Simulation summary

amorphous SiO<sub>2</sub> with an amorphous Hf<sub>0.5</sub>Zr<sub>0.5</sub>O<sub>2</sub> overlayer, O atom (bonded to 3 Zr at 2.03 to 2.12 Å; 5.6 Å into the amorphous Hf0.5Zr0.5O2 from the interface) in a stack | PBEsol ΔSCF on HSE06 geometries (remark: atoms' shifts narrowly missed their lab check; one small model of the interface) | O 1s binding energy shift relative to the average inside the amorphous Hf<sub>0.5</sub>Zr<sub>0.5</sub>O<sub>2</sub>: -0.37 eV | O 1s XPS shift (initial-state part, referenced to the average peak position inside the amorphous Hf<sub>0.5</sub>Zr<sub>0.5</sub>O<sub>2</sub> film): -0.32 eV | screening contribution to the O 1s binding energy shift relative to the average in the amorphous Hf<sub>0.5</sub>Zr<sub>0.5</sub>O<sub>2</sub> interior: -0.05 eV
4H-SiC (P63mc) doped with arsenic to 1.3×10²¹ cm⁻³ (2.78% of the carbon sites), neutral dopant in a periodic supercell, hexagonal site with 4 Si neighbors, undoped r2SCAN lattice parameters, 3m site symmetry, without SOC | HSE06 on r2SCAN geometries (remark: this method missed its lab check; another form is close in energy, and other methods may prefer it) | Fermi level relative to the valence band maximum: 3.195 eV | electron optical effective mass: 0.429 m_0 | unscreened plasma energy ħω_p: 2.08 eV
amorphous TiO2 with 4.1 OH per nm², reaction MoO2Br2 → MoO2Br* + Br*, 1.46 nm² cell, gas at 10 Pa | transition-state theory on rev-vdW-DF2//r2SCAN+rVV10 (remark: this method missed its lab check on sticking probabilities; one patch of a glass that a learned potential made; the product can fall back, so it assumes a further step that takes 1 s; the saddle may be that of another motion; with estimated vibrations) | base-10 logarithm of the per-site net rate in s⁻¹ at 150 °C, assuming no competing reactions: -4.5 | base-10 logarithm of the per-site net rate in s⁻¹ at 250 °C, assuming no competing reactions: -6.4 | base-10 logarithm of the per-site net rate in s⁻¹ at 350 °C, assuming no competing reactions: -7.7 | base-10 logarithm of the per-site net rate in s⁻¹ at 450 °C, assuming no competing reactions: -8.6
reaction Ru(EtCp)(dmpd)* → Ru(EtCp)* + dmpd* on Ru(0001), dmpd: 2,4-dimethylpentadienyl | RPBE//rev-vdW-DF2 (remark: this method puts whole depositions too far uphill; an adsorbed state has a lower form, perhaps behind a barrier) | reaction energy relative to isolated adsorbed species, without coadsorbate interactions: -2.04 eV
second intermediate in the aqueous cleavage of the Si-N bond of SiF3-NHSiH3 (a cluster model of silicon nitride) by water, 3 further explicit waters, in pure water, associative path; at this point: adduct | ωB97M-V/SMD//B3LYP-D4 | WBI(Si–N_leaving): 0.73 | IAO partial charge of the central Si: 1.96 e | q<sub>IAO</sub>(leaving N): -1.19 e | Wiberg index of the Si–O bond just formed: 0.66
rutile TiO2, (110) film strained 25% of the way to the lattice of WO2, space group Imma | LDA (remark: not checked against measurements) | strain-induced energy change ΔE from the zero-stress state: 14.1 meV per formula unit | average in-plane stress σ<sub>avg</sub> (> 0 for tension): 0.2 GPa | in-plane strain ε<sub>∥</sub> applied via the basal lattice parameter (> 0 for tension): 1.69 % | film in-plane strain set through cell parameter c (positive in tension): -1.41 %
La-doped wurtzite AlN with La on 8.33% of cation sites, (0001) growth plane, +3% biaxial strain, disorder represented by a single quasi-random Al<sub>44</sub>La<sub>4</sub>N<sub>48</sub> supercell | r2SCAN+rVV10 (remark: this method missed its lab check) | electronic dielectric constant in the basal plane: 4.74 | ε<sub>∞</sub> parallel to c: 4.84
one W atom on suspended single-layer 1H-NbS<sub>2</sub> with two vertically aligned S vacancies, one per face, relaxed adsorption geometry | rev-vdW-DF2 (remark: the same calculation in r2SCAN+rVV10 missed its lab check) | d<sub>⊥</sub> from the sheet mid-plane: 1.46 Å
Br-covered Ir(111) (3.9 Br atoms per nm² on the terrace), etch step *IrBr2 + *Br → IrBr3(g) (the Ir is an adatom, and takes Br from the terrace), 1.02 nm² slab cell | transition-state theory on RPBE//r2SCAN+rVV10 (remark: not checked against measurements; a higher saddle may lie on the way; the products lie above the transition state; the saddle may be that of another motion) | log10 of the rate constant for crossing the barrier (in s⁻¹) at 25 °C: 10.3 | log10 of the rate constant for crossing the barrier (in s⁻¹) at 250 °C: 11.1 | log10 of the rate constant for crossing the barrier (in s⁻¹) at 600 °C: 11.6
MoSi<sub>2</sub> [I4/mmm], C11b structure, (110)[1-11] shear, all other stress components relaxed | r²SCAN | true stress in shear at 21% strain: 30.2 GPa | true stress in shear at 24.5% strain: 31.3 GPa | true stress in shear at 28% strain: 30.9 GPa | true stress in shear at 31.5% strain: 28.8 GPa
a-Al<sub>2</sub>O<sub>3</sub> (7.2 OH/nm²), reaction O-H* + MoCl5 → O-MoCl4* + HCl at a full inhibitor layer of methanethiol (bound by MeSH + OH* → CH3S* + H2O; 4.5 per nm²), less one molecule per cell,, in-plane cell area 1.11 nm² | r2SCAN+rVV10 (remark: an unconfirmed saddle; one patch of a glass that a learned potential made; the slab has a lower form) | reacting H-Cl distance at the transition state: 1.48 Å | reacting Mo-O distance at the transition state: 1.92 Å | reacting O-H distance at the transition state: 1.29 Å | reacting Mo-Cl distance at the transition state: 2.90 Å
InGaZnO<sub>4</sub> in the amorphous phase, In atom (bonded to 5 O; to 6 O without the defect; 2.66 Å from the defect) at an O vacancy holding one H (charge -1; as H on metal; the missing O was bonded to 3 In and 1 Ga; nearest metals Ga at 2.0 Å, Ga at 2.2 Å, In at 2.3 Å, In at 2.3 Å and In at 2.9 Å) | LAK on r2SCAN geometries (remark: such values missed their lab check, which had only other elements; a learned potential made the glass; metals trap two of the electrons, and in HSE06 such forms are almost never as stable as charge +1; includes a lasting rearrangement of the glass) | quadrupole coupling constant C_Q of ¹¹⁵In: 246 MHz